Ti$_{5}$Ge$_{3}$ (space group P6$_{3}$/mcm, #193) by r2SCAN-L => density of states within about 0.4 eV of the Fermi level 0.740 states/eV per atom
ordered Cd$_{0.6}$Zn$_{0.4}$S$_{0.6}$Te$_{0.4}$ (space group I-4m2, #119), Va$_\text{Cd}$ (q = 0) defect (next to 4 S), 30-atom supercell, referenced to the pure elements by PET-MAD-S 1.6 (machine-learned potential) => formation energy 3.46 eV
Co$_{2}$WSi$_{2}$ (100) surface (space group I4/mmm, #139), t$_{film}$ = 7.0 Å by HSE12s => density of states within about 0.2 eV of the Fermi level 0.374 states/eV per atom
Nb$_{4}$N$_{3}$ (space group Fmmm, #69) by GGA-PBEsol (remark: doubtful: the k-mesh, or the interpolation on it, may be too coarse) => lattice constant a 6.151 Å, lattice constant b 6.183 Å
ordered CdS$_{0.5}$Se$_{0.125}$Te$_{0.375}$ (space group P1, #1), Va$_\text{S}$ (q = 0) defect (site 1 of 4), 32-atom supercell, referenced to the pure elements by r²SCAN (remark: doubtful: it includes the strain energy of another functional's geometry) => formation energy 2.91 eV
La3GaO (space group P4/mmm), (110) surface, 5.3 Å film by HSE (remark: doubtful: it includes the strain energy of another functional's geometry) => surface energy 0.64 J/m2
Sc$_{4}$AsTe$_{3}$ (100) surface (space group I4/mmm, #139), t$_{film}$ = 5.7 Å by PET-MAD-S 1.6 (machine-learned potential) => surface energy 0.33 J/m2
IrBiO$_{4}$ (001) surface (space group P2$_{1}$/c, #14), t$_{film}$ = 7.3 Å by MACE-MPA-0 (machine-learned potential) => surface energy 0.59 J/m2
CaIrNi (space group C2/m, #12) by r2SCAN+SOC => density of states within about 0.4 eV of the Fermi level 0.696 states/eV per atom
Ge$_{7}$C (space group Pm, #6), Ga$_\text{Ge}$ defect (site 3 of 7), 1/28 substitution by r²SCAN (remark: doubtful) => mean distance from the doped site to its nearest neighbour 2.023 Å
ZnPS$_{3}$ (space group R-3, #148), ultrathin sheet, 2 ML by BEEF-vdW => calculated smallest direct gap 2.517 eV
HfNb$_{2}$Sb (001) surface (space group Cmcm, #63), t$_{film}$ = 3.6 Å by HISS (remark: doubtful: it includes the strain energy of another functional's geometry) => surface energy 2.10 J/m2